First-principles data

r2SCAN meta-GGA predicts that Sb at the Σ11 (332)[1-10] symmetric tilt grain boundary in bcc Mo (one solute atom per 0.93 nm²) (remark: this method missed its lab check) has a solute segregation energy to the lowest-energy site from a substitutional site in bulk Mo (negative if bound) of -0.81 eV.